Computed values

| Crystal | Theory | Remark | Result |
|---|---|---|---|
| rhombohedral As(0001)/cubic GaAs(110) interface | r2SCAN+rVV10 | this method failed a lab check: work of separation | W_sep 0.25 J/m2 |
| Cmcm YGe3(001) on C2/c SrAl4O7(110) | r2SCAN+rVV10 | this method failed a lab check: work of separation | W_sep 1.61 J/m2 |
| Fddd Ag2SO4(001) on Fm-3m CaF2(111) | r2SCAN+rVV10 | - | W_sep 0.55 J/m2; shortest nearest-neighbor distance across the interface 2.25 Å; interface dipole potential step ΔV 0.61 eV |
| cubic PrH2(111)/rhombohedral Ga7Te10(01-12) interface | r2SCAN+rVV10 | this method failed a lab check: work of separation | W_sep 1.28 J/m2 |
| cubic InAs(110)/chalcopyrite AgAlTe2(110) interface, coincidence cell 2 | r2SCAN+rVV10 | - | W_sep 0.48 J/m2; distance between the closest film and substrate atoms 2.45 Å; interfacial dipole shift -0.03 eV |
| cubic ScPt3(111)/hexagonal MoS2(0001) interface | r2SCAN+rVV10 | this method failed a lab check: work of separation | W_sep 1.21 J/m2 |
| In(101)/VN(001) interface | r2SCAN+rVV10 | - | W_sep 0.99 J/m2; W_adh (upper limit 2 × metal surface energy) 0.99 J/m2; Young contact angle θ_Y 24 °; interface distance d_int 2.66 Å |
| Y(0001)/C-terminated WC(0001) interface | r2SCAN+rVV10 | this method failed its lab check | W_sep 6.12 J/m2; W_adh (upper limit 2 × metal surface energy) 2.42 J/m2; Young contact angle θ_Y 0 ° |
| α-Co2Si(001)/cubic InAs(110) interface | r2SCAN+rVV10 | this method failed a lab check: work of separation | W_sep 2.15 J/m2 |
| hexagonal Nd(0001)/tetragonal FePt(001) interface | r2SCAN+rVV10 | - | W_sep 3.92 J/m2; shortest nearest-neighbor distance across the interface 2.72 Å; Φ(Nd) − Φ(FePt) -1.86 eV |
| tetragonal NbTe4(100)/rhombohedral Sr2NBr(0001) interface | r2SCAN+rVV10 | this method failed a lab check: work of separation | W_sep 0.16 J/m2 |
| chalcopyrite AgAlTe2(110)/chalcopyrite AgGaTe2(110) interface | r2SCAN+rVV10 | - | W_sep 0.84 J/m2; distance between the closest film and substrate atoms 2.62 Å; interfacial dipole shift 0.03 eV |
| K(110)/MoN(10−10) interface | r2SCAN+rVV10 | this method failed its lab check | W_sep 1.01 J/m2; W_adh (upper limit 2 × metal surface energy) 0.26 J/m2; Young contact angle θ_Y 0 ° |
| NaCl-type NdTe(100)/chalcopyrite AgAlTe2(110) interface | r2SCAN+rVV10 | this method failed a lab check: work of separation | W_sep 0.74 J/m2 |
| rhombohedral NaTlO2(10-14)/cubic BP(110) interface | r2SCAN+rVV10 | - | W_sep 1.35 J/m2; shortest nearest-neighbor distance across the interface 1.54 Å; interface dipole potential step ΔV -1.13 eV |
| CuAu(101) on WB(112) (α-MoB structure) | r2SCAN+rVV10 | - | W_sep 2.96 J/m2; W_adh (upper limit 2 × metal surface energy) 2.81 J/m2; Young contact angle θ_Y 0 °; interface distance d_int 1.87 Å |
| cubic AlP(110)/tetragonal CuGaSe2(110) interface | r2SCAN+rVV10 | - | W_sep 1.69 J/m2; distance between the closest film and substrate atoms 2.23 Å; interfacial dipole shift 0.05 eV |
| cubic BaMoO3(111)/trigonal GeO2(10-10) interface | r2SCAN+rVV10 | this method failed a lab check: work of separation | W_sep 3.08 J/m2 |
| cubic HfC(100)/trigonal Mg3Sb2(0001) interface | r2SCAN+rVV10 | this method failed a lab check: work of separation | W_sep 1.39 J/m2 |
| tetragonal InGaSb2(100) [zincblende (110)]/tetragonal HgCdTe2(001) [zincblende (100)] interface | r2SCAN+rVV10 | - | W_sep 0.37 J/m2; shortest nearest-neighbor distance across the interface 2.68 Å; interface dipole potential step ΔV -0.01 eV |
| I4/mmm WSi2(101) on R-3m Bi2Se3(0001) | r2SCAN+rVV10 | this method failed a lab check: work of separation | W_sep 0.66 J/m2 |
| tetragonal TiAlN2(001) [rock salt (100)]/orthorhombic InS(100) interface | r2SCAN+rVV10 | this method failed a lab check: work of separation | W_sep 1.28 J/m2 |
| Fd-3m LuRh2(100) on Cmcm ZrSi2(010) | r2SCAN+rVV10 | - | W_sep 4.82 J/m2; shortest nearest-neighbor distance across the interface 2.32 Å; Φ(LuRh2) − Φ(ZrSi2) -1.01 eV |
| cubic TiRu(100)/orthorhombic perovskite YScO3(100) interface | r2SCAN+rVV10 | this method failed a lab check: work of separation | W_sep 2.57 J/m2 |
| NiAl(110)/BaF2(110) interface | r2SCAN+rVV10 | this method failed a lab check: a work of adhesion's change between two substrates | W_sep 0.51 J/m2; W_adh (upper limit 2 × metal surface energy) 0.51 J/m2; Young contact angle θ_Y 138 ° |
| 413 MAX phase AlTi4N3(0001)/orthorhombic CoGe2(111) interface | r2SCAN+rVV10 | - | W_sep 3.97 J/m2; shortest nearest-neighbor distance across the interface 2.42 Å; Φ(AlTi4N3) − Φ(CoGe2) 0.23 eV |
| hexagonal close-packed Os(0001)/monoclinic TaTe2(20-1) interface | r2SCAN+rVV10 | - | W_sep 1.69 J/m2; shortest nearest-neighbor distance across the interface 2.64 Å; Φ(Os) − Φ(TaTe2) 0.45 eV |
| Fm-3m ScS(100) on Cmcm La3TaO7(001) | r2SCAN+rVV10 | this method failed a lab check: work of separation | W_sep 1.54 J/m2 |
| tetragonal SnO2(110)/cubic SrTiO3(110) interface | r2SCAN+rVV10 | - | W_sep 1.05 J/m2; shortest nearest-neighbor distance across the interface 2.03 Å; interface dipole potential step ΔV 1.02 eV |
| Pnma GeSe(001) on Cc Cu2GeSe3(010) | r2SCAN+rVV10 | - | W_sep 0.45 J/m2; shortest nearest-neighbor distance across the interface 2.40 Å; interface dipole potential step ΔV 0.03 eV |
| hexagonal Nb3Te4(10-10)/tetragonal SrAu2O4(112) interface | r2SCAN+rVV10 | this method failed a lab check: work of separation | W_sep 2.98 J/m2 |
| P-4m2 CdZnTe2(112) [zincblende (110)] on F-43m CdSe(110), fit 2 | r2SCAN+rVV10 | - | W_sep 0.88 J/m2; distance between the closest film and substrate atoms 2.45 Å; interfacial dipole shift 0.01 eV |